Computed values

| Formula | Space group | System | Theory | Result | measured |
|---|---|---|---|---|---|
| InGaO₃ | R3c | - | LDA | calculated band gap 1.59 eV | InGaO3 (β-Ga2O3 type, C2/m): band gap = 3.3 eV (approximate) |
| (100)-oriented ordered Al₀.₅Ga₀.₅As surface | P-4m2 | 14.3 Å thick | PBE | mean distance to the nearest neighbour 2.476 Å; distance between the film's outermost nuclei 12.69 Å; shortest distance between two atoms 2.445 Å | - |